[LC-ωPBE-D3(BJ)/SMD//B3LYP-D4] aqueous cleavage of the Si-O bond of Si(CH=CH2)(CH3)2-OSiH3 (a cluster model of a silylated oxide or low-k film) by HF, with 3 extra explicit water molecules and 1 M etchant, via an associative route (remark: this method missed its lab check; in ωB97M-V/SMD it lies below a neighboring minimum, so is no barrier from that side): G(TS2) − ΣG(isolated reactants) for Si–O bond breaking with 2 H transfers at 25 °C = 96.4 kJ mol⁻¹
[LC-ωPBE-D3(BJ)/SMD//B3LYP-D4] oxidation of the Ge–Si bond in SiGe (modeled as a GeH(OH)₂-SiH₃ cluster) by H₂O₂ together with F⁻ in aqueous solution, multi-step oxidation pathway, 3 extra explicit waters, 1 mol L⁻¹ pre-associated etchant (remark: this method missed its lab check; no saddle was found, so a constrained structure stands in for it): Gibbs free energy of TS2 (Ge–Si bond cleavage) relative to the separated reactants at 25 °C = 56.4 kJ mol⁻¹, Gibbs free energy of TS3 (Si–O bond formation with H transfer) relative to the separated reactants at 25 °C = 52.3 kJ mol⁻¹, G_rel of TS4 (Si-F scission, H transfer, T = 25 °C, isolated reactants as zero) = 65.8 kJ mol⁻¹
[ωB97M-V/SMD//B3LYP-D4] neutral Si–N hydrolysis of SiF₃-NHSi(NH₂)₃ (Si3N4 cluster model) in water, associative route in pure H₂O, 3 explicit waters in addition to the reactants (remark: this method missed its lab check; in ωB97M-V/SMD it lies below a neighboring minimum, so is no barrier from that side): Gibbs free energy of the second transition state (H transfer) relative to the separated reactants at 25 °C = 12.2 kJ mol⁻¹
[ωB97M-V/C-PCM//B3LYP-D4] the aqueous cleavage of the B-O bond of BF2-OSi(OH)3 (a cluster model of borosilicate glass) by two HF, 3 further explicit waters, etchant at 1 mol/L, its parts already together, associative path (remark: this method missed its lab check; in ωB97M-V/SMD it lies below a neighboring minimum, so is no barrier from that side): G_rel of the 2nd TS (2 H transfers, T = 25 °C, zero at isolated reactants) = -13.8 kJ mol⁻¹
[LC-ωPBE-D3(BJ)/SMD//B3LYP-D4] HCl-assisted H₂O₂ oxidation of the Si-Si bond of the Si model cluster SiH₂(OH)-SiH₃ in aqueous solution, multi-step oxidation pathway, 3 extra explicit waters, 1 mol L⁻¹ pre-associated etchant (remark: this method missed its lab check; in ωB97M-V/SMD it lies below a neighboring minimum, so is no barrier from that side): Gibbs free energy of the second transition state (H transfer) relative to the separated reactants at 25 °C = 34.7 kJ mol⁻¹
[LC-ωPBE-D3(BJ)/SMD//B3LYP-D4] aqueous-phase Si–O bond scission by HF + H₃O⁺ in the SiGe model cluster SiH(GeH₃)₂-OH, explicit solvation by 3 extra waters, 1 molar etchant in preassociated form, associative channel (remark: this method missed its lab check; no saddle was found, so a constrained structure stands in for it): Gibbs free energy of TS2 (Si–O bond cleavage) relative to the separated reactants at 25 °C = 18.1 kJ mol⁻¹
[r²SCAN-D4/SMD//B3LYP-D4] the aqueous cleavage of the Si-O bond of Si(CH2CH2CF3)(CH3)2-OSiH3 (a cluster model of a silylated oxide or low-k film) by acid hydrolysis with H3O⁺, 3 further explicit waters, etchant at 1 mol/L, associative path (remark: this method missed its lab check; in ωB97M-V/SMD it lies below a neighboring minimum, so is no barrier from that side; probably too high, as the hydronium must stay beside the bond): Gibbs free energy of TS2 (Si–O bond cleavage) relative to the separated reactants at 25 °C = 100.2 kJ mol⁻¹
[ωB97M-V/C-PCM//B3LYP-D4] aqueous Si(OSiH₃)(OH)F-OSiH₃ + H₂F₃⁻ reaction (Si–O cleavage, SiO₂ cluster model), with 3 extra explicit water molecules and 1 M etchant, via an associative route (remark: this method missed its lab check; in ωB97M-V/SMD it lies below a neighboring minimum, so is no barrier from that side): Gibbs free energy of the second transition state (H transfer) relative to the separated reactants at 25 °C = 38.0 kJ mol⁻¹
[PBE0-D3(BJ)/SMD//B3LYP-D4] acid attack by aqueous H₃O⁺ on the silicon nitride model cluster Si(NHSiH₃)(OH)₂-NHSiH₃ with hydrolysis of its Si–N bond, with 3 extra explicit water molecules and 1 M etchant, via an associative route (remark: this method missed its lab check; in ωB97M-V/SMD it lies below a neighboring minimum, so is no barrier from that side): Gibbs free energy of the second transition state (H transfer) relative to the separated reactants at 25 °C = 28.4 kJ mol⁻¹
[PBE0-D3(BJ)/SMD//B3LYP-D4] the aqueous cleavage of the Ti-O bond of TiF3-OSi(OH)3 (a cluster model of a silicate of Ti) by F⁻, 3 further explicit waters, etchant at 1 mol/L, a path on which the metal first binds the new group (remark: this method missed its lab check; the vibrations don't confirm a saddle; includes the metal's uptake of water; the metal may hold too few waters; forms with a further bridge, which can be much lower, were left out): Gibbs free energy of TS2 (Ti–O bond cleavage) relative to the separated reactants at 25 °C = -35.5 kJ mol⁻¹
[LC-ωPBE-D3(BJ)/SMD//B3LYP-D4] Si–C bond cleavage by HF in the low-k organosilicate cluster model Si(CH₃)(OH)₂-CH₃ in aqueous solution, 3 additional explicit water molecules, 1 M etchant, dissociative pathway (remark: this method missed its lab check; no saddle was found, so a constrained structure stands in for it): ΔG(isolated reactants → TS2) at 25 °C (Si-F formation and 2 H transfers in TS2) = 130.5 kJ mol⁻¹
[r²SCAN-D4/SMD//B3LYP-D4] aqueous cleavage of the Si-O bond of SiH2(SiH3)-OH (a cluster model of silicon) by F⁻, with 3 extra explicit water molecules and 1 M etchant, via an associative route (remark: this method missed its lab check; no saddle was found, so a constrained structure stands in for it; in ωB97M-V/SMD it lies below a neighboring minimum, so is no barrier from that side): G(TS2) − G(separated reactants) for Si–O bond breaking with H transfer at 25 °C = 75.8 kJ mol⁻¹
[r²SCAN-D4/SMD//B3LYP-D4] the aqueous cleavage of the Si-N bond of Si(SiH3)(NH2)2-NHSiH3 (a cluster model of silicon-rich nitride) by HF with H3O⁺, 3 further explicit waters, etchant at 1 mol/L, its parts already together, associative path (remark: this method missed its lab check; in ωB97M-V/SMD it lies below a neighboring minimum, so is no barrier from that side): G_rel of the 2nd TS (2 H transfers, T = 25 °C, zero at isolated reactants) = -44.6 kJ mol⁻¹
[ωB97M-V/C-PCM//B3LYP-D4] aqueous SiH₂(OH)-SnH₃ + HF₂⁻ reaction (Si–Sn cleavage, SiGeSn cluster model), with 3 extra explicit water molecules and 1 M etchant, via an associative route (remark: this method missed its lab check; in ωB97M-V/SMD it lies below a neighboring minimum, so is no barrier from that side): Gibbs free energy of TS2 (Si–Sn bond cleavage) relative to the separated reactants at 25 °C = 16.4 kJ mol⁻¹, ΔG‡ of TS4 (H transfer) measured from the separated reactants at 25 °C = -14.9 kJ mol⁻¹
[ωB97M-V/SMD//B3LYP-D4] the aqueous cleavage of the Si-Si bond of Si(SiH3)F2-SiH3 (a cluster model of silicon) by OH⁻, 6 further explicit waters, etchant at 1 mol/L, associative path (remark: this method missed its lab check; the vibrations don't confirm a saddle): relative Gibbs energy of TS2 (Si-Si cleavage, 25 °C, separated reactants = 0) = -16.7 kJ mol⁻¹
[r²SCAN-D4/SMD//B3LYP-D4] aqueous SiH(GeH₃)(SiH₃)-GeH₃ + OH⁻ reaction (Si–Ge cleavage, SiGe cluster model), with 3 extra explicit water molecules and 1 M etchant, via an associative route (remark: this method missed its lab check; no saddle was found, so a constrained structure stands in for it): Gibbs free energy of TS2 (Si–Ge bond cleavage) relative to the separated reactants at 25 °C = 30.7 kJ mol⁻¹